DFT results

Crystal	Symmetry	System	Functional	Remark	Result
cubic ZrPd₃	Pm3̄m	lattice parameters set to TiPd₃ values	PET-OMat-S (machine-learned potential)	without LO-TO splitting	ω_max(Γ) 230 cm-1
monoclinic CaO₂	C2/c	-1.5% biaxial strain parallel to (001)	GW (G₀W₀@r²SCAN)	-	computed band gap Eg 6.25 eV
monoclinic Sc₄SiO₈	C2/m	-	r2SCAN	-	orientationally averaged effective hole mass (harmonic average) 1.958 m_e
monoclinic Ge₅Pb₃C₆	Cm	-	PET-MAD-S 1.6 (machine-learned potential)	-	cell volume per atom 17.2 Å³/atom
Rb4K2Au4BrCl	Imm2	-	r2SCAN	-	effective mass of electrons 0.38 m_e
orthorhombic MgZrTiO₅	Cmc2₁	-	r2SCAN	-	computed band gap Eg 3.74 eV
rhombohedral Ni₂Ge₂STe₃	R3m	-	HSE06	-	ΔEf -0.12 eV/atom
tetragonal K₂NaOBr	P4/mmm	-	PBEsol	-	ΔEf -1.42 eV/atom